Simulation summary

PBEsol on HSE06 geometries predicts that an O vacancy (charge -2; 4.4 Å into the amorphous Al2O3 from the interface; nearest its centre are Al at 1.5 Å, Al at 1.6 Å and Al at 1.7 Å) in a stack of bilayer of a-Al2O3 on top of a-SiO2 (remark: atoms' shifts narrowly missed their lab check; one small model of the interface; includes a wider rearrangement of the stack) has a defect-induced initial-state Al 2p CLS of a single atom at 1.5 Å from the centre of the defect of -0.58 eV, a defect-induced initial-state Al 2p CLS of a single atom at 1.6 Å from the centre of the defect of -0.94 eV, a defect-induced initial-state Al 2p CLS of a single atom at 1.7 Å from the centre of the defect of -1.09 eV, a defect-induced initial-state O 1s CLS of a single atom at 1.9 Å from the centre of the defect of -0.25 eV, a defect-induced initial-state O 1s CLS of a single atom at 2.5 Å from the centre of the defect of -0.80 eV and a defect-induced initial-state O 1s CLS of a single atom at 2.7 Å from the centre of the defect of -0.89 eV.

PBEsol on HSE06 geometries gives an O vacancy (charge +2; 1.2 Å into the amorphous Al2O3 from the interface; nearest its centre are O at 1.6 Å, Al at 2.1 Å and In at 2.5 Å) in a stack of amorphous Al2O3 on bixbyite In2O3(001) (remark: atoms' shifts narrowly missed their lab check; one small model of the interface) a defect-induced initial-state Al 2p CLS of a single atom at 3.0 Å from the centre of the defect of 0.47 eV, a defect-induced initial-state O 1s CLS of a single atom at 3.0 Å from the centre of the defect of 0.61 eV, a defect-induced chemical shift of the oxygen 1s binding energy (initial state, one atom, lower-valued of 2 environments at 3.2 Å from the defect centre) of 0.57 eV, a defect-induced initial-state O 1s binding-energy shift for one atom 3.2 Å from the defect center (higher-valued of 2 site types at that distance) of 0.74 eV, a defect-induced initial-state Al 2p CLS of a single atom at 3.3 Å from the centre of the defect of 0.61 eV and a defect-induced chemical shift of the oxygen 1s binding energy (initial state, one atom, lower-valued of 2 environments at 3.3 Å from the defect centre) of 0.31 eV.

PBEsol on HSE06 geometries predicts that an O vacancy (charge -2; 0.5 Å into the amorphous Al2O3 from the interface; nearest its centre are Al at 1.5 Å, Hf at 2.1 Å and Al at 2.3 Å) in a stack of bilayer of a-HfO2 on top of a-Al2O3 (remark: atoms' shifts narrowly missed their lab check; one small model of the interface) has a defect-induced initial-state Al 2p CLS of a single atom at 1.5 Å from the centre of the defect of -0.53 eV, a defect-induced initial-state Hf 4f CLS of a single atom at 2.1 Å from the centre of the defect of -0.96 eV, a defect-induced initial-state Al 2p CLS of a single atom at 2.3 Å from the centre of the defect of -0.35 eV, an initial-state O 1s BE shift due to the defect for the atom with the 3rd highest of 3 distinct values 2.6 Å from its center of -0.42 eV, a defect-induced initial-state O 1s binding-energy shift for one atom 2.6 Å from the defect center (2nd highest value among 3 site types at that distance) of -0.09 eV and a change in O 1s binding energy on introducing the defect (initial-state model, single-atom value, highest among 3 kinds of site 2.6 Å from the defect centre) of 0.10 eV.

PBEsol on HSE06 geometries predicts that an O vacancy (charge 0; 0.3 Å into the amorphous Al2O3 from the interface; nearest its centre are Al at 1.6 Å, Zr at 1.9 Å and Zr at 2.1 Å) in a stack of bilayer of a-ZrO2 on top of a-Al2O3 (remark: atoms' shifts narrowly missed their lab check; one small model of the interface) has a defect-induced initial-state Al 2p CLS of a single atom at 1.6 Å from the centre of the defect of 0.08 eV, a defect-induced initial-state Zr 3d CLS of a single atom at 1.9 Å from the centre of the defect of -0.17 eV, a defect-induced initial-state Zr 3d CLS of a single atom at 2.1 Å from the centre of the defect of -0.32 eV, a defect-induced chemical shift of the oxygen 1s binding energy (initial state, one atom, lower-valued of 2 environments at 2.4 Å from the defect centre) of 0.05 eV, a defect-induced initial-state O 1s binding-energy shift for one atom 2.4 Å from the defect center (higher-valued of 2 site types at that distance) of 0.46 eV and a defect-induced initial-state O 1s CLS of a single atom at 2.5 Å from the centre of the defect of 0.32 eV.

PBEsol on HSE06 geometries predicts that interstitial H (charge +1; 1.2 Å into the amorphous Al2O3 from the interface; nearest its centre are H at 0.0 Å, O at 1.0 Å and O at 2.2 Å) in a stack of bilayer of a-Al2O3 on top of a-In3GaZn2O8 (remark: atoms' shifts narrowly missed their lab check; one small model of the interface; includes a wider rearrangement of the stack) has a defect-induced initial-state Al 2p CLS of a single atom at 3.0 Å from the centre of the defect of -0.06 eV, a defect-induced initial-state O 1s CLS of a single atom at 3.0 Å from the centre of the defect of -0.11 eV, a defect-induced initial-state Al 2p CLS of a single atom at 3.1 Å from the centre of the defect of 0.13 eV, a defect-induced initial-state O 1s CLS of a single atom at 3.1 Å from the centre of the defect of 0.16 eV, a defect-induced initial-state In 3d CLS of a single atom at 3.1 Å from the centre of the defect of 0.35 eV and a defect-induced initial-state O 1s CLS of a single atom at 3.2 Å from the centre of the defect of 0.22 eV.

PBEsol on HSE06 geometries gives an O vacancy with added 2 H (charge +2; 0.1 Å into the amorphous Al2O3 from the interface; nearest its centre are H at 0.9 Å, H at 1.3 Å and Zn at 2.0 Å) in a stack of amorphous Al2O3 on amorphous InGaZn4O7 (remark: atoms' shifts narrowly missed their lab check; one small model of the interface; includes a wider rearrangement of the stack; atoms move off their sites) a defect-induced chemical shift of the aluminum 2p binding energy (initial state, one atom, lower-valued of 2 environments at 3.7 Å from the defect centre) of 0.73 eV, a defect-induced initial-state Al 2p binding-energy shift for one atom 3.7 Å from the defect center (higher-valued of 2 site types at that distance) of 1.19 eV, a defect-induced initial-state Al 2p CLS of a single atom at 3.8 Å from the centre of the defect of 0.60 eV and a defect-induced initial-state O 1s CLS of a single atom at 4.5 Å from the centre of the defect of 0.82 eV.

PBEsol on r²SCAN geometries gives an O vacancy (1.9 Å into the amorphous Al2O3 from the electrode's outer plane; nearest its centre are Ti at 2.2 Å, Al at 2.3 Å and O at 2.5 Å) in a stack of TiN(001)/amorphous Al2O3/TiN(001) with an excess of 5.2 O atoms nm⁻² (remark: atoms' shifts narrowly missed their lab check; one small model of the interface; the stack has a lower, rebuilt form) a defect-induced initial-state Al 2p CLS of a single atom at 2.8 Å from the centre of the defect of 0.50 eV, a defect-induced initial-state N 1s CLS of a single atom at 2.9 Å from the centre of the defect of 0.16 eV, a defect-induced initial-state N 1s CLS of a single atom at 3.0 Å from the centre of the defect of 0.15 eV, a defect-induced initial-state O 1s CLS of a single atom at 3.0 Å from the centre of the defect of 0.08 eV, a defect-induced initial-state O 1s CLS of a single atom at 3.1 Å from the centre of the defect of 0.32 eV and a defect-induced initial-state N 1s CLS of a single atom at 3.1 Å from the centre of the defect of 0.07 eV.

PBEsol on HSE06 geometries gives an O vacancy (charge 0; 3.3 Å into the amorphous Al2O3 from the interface; nearest its centre are Al at 1.6 Å, Al at 1.7 Å and Al at 1.7 Å) in a stack of Al2O3/In0.5Ga0.5As(001) with the substrate ending in a cation plane (remark: atoms' shifts narrowly missed their lab check; one small model of the interface; the alloy is an ordered stand-in) a defect-induced initial-state Al 2p CLS of a single atom at 1.6 Å from the centre of the defect of 0.08 eV, a defect-induced chemical shift of the aluminum 2p binding energy (initial state, one atom, lower-valued of 2 environments at 1.7 Å from the defect centre) of -0.08 eV, a defect-induced initial-state Al 2p binding-energy shift for one atom 1.7 Å from the defect center (higher-valued of 2 site types at that distance) of 0.27 eV, a defect-induced initial-state O 1s CLS of a single atom at 2.5 Å from the centre of the defect of 0.07 eV, a defect-induced initial-state O 1s CLS of a single atom at 2.7 Å from the centre of the defect of 0.02 eV and an initial-state O 1s binding-energy shift caused by the defect (mean over 4 atoms 2.8 Å from the defect's centre, the 3rd highest in value of 3 sorts there) of -0.02 eV.

PBEsol on r²SCAN geometries gives interstitial O (4.1 Å into the electrode from the electrode's outer plane; nearest its centre are O at 0.0 Å, Al at 1.8 Å and Ti at 2.0 Å) in a stack of monoclinic-phase HfO2(001) capacitor with Ti3AlC(001) electrodes (remark: atoms' shifts narrowly missed their lab check; one small model of the interface; the stack's own moments are left out) a defect-induced initial-state Al 2p CLS of a single atom at 1.8 Å from the centre of the defect of 0.41 eV, an initial-state contribution to the defect-induced Ti 2p binding-energy shift ΔE_B, averaged over 2 atoms at a distance of 2.0 Å from the defect center of 0.17 eV, an initial-state contribution to the defect-induced Ti 2p binding-energy shift ΔE_B, averaged over 2 atoms at a distance of 2.1 Å from the defect center of 0.23 eV, a defect-induced initial-state Al 2p CLS of a single atom at 2.7 Å from the centre of the defect of 0.06 eV, a defect-induced initial-state C 1s CLS of a single atom at 2.9 Å from the centre of the defect of 0.04 eV and an initial-state contribution to the defect-induced C 1s binding-energy shift ΔE_B, averaged over 3 atoms at a distance of 3.0 Å from the defect center of 0.05 eV.

PBEsol on HSE06 geometries predicts that an O vacancy (charge +1; spin moment 1 μB; 3.2 Å into the amorphous Al2O3 from the interface at the N face (000-1) of Al0.25Ga0.75N; nearest its centre are Al at 1.9 Å, Al at 2.4 Å and O at 2.4 Å) in a stack of Al2O3/Al0.25Ga0.75N(0001) (remark: atoms' shifts narrowly missed their lab check; one small model of the interface; the glass has partly ordered) has a defect-induced initial-state Al 2p CLS of a single atom at 1.9 Å from the centre of the defect of 0.55 eV, a defect-induced initial-state Al 2p CLS of a single atom at 2.4 Å from the centre of the defect of 0.25 eV, a defect-induced initial-state O 1s CLS of a single atom at 2.4 Å from the centre of the defect of 0.64 eV, a defect-induced initial-state Al 2p CLS of a single atom at 2.5 Å from the centre of the defect of 0.28 eV, a defect-induced initial-state O 1s CLS of a single atom at 2.6 Å from the centre of the defect of 0.68 eV and a defect-induced chemical shift of the oxygen 1s binding energy (initial state, one atom, lower-valued of 2 environments at 2.7 Å from the defect centre) of 0.49 eV.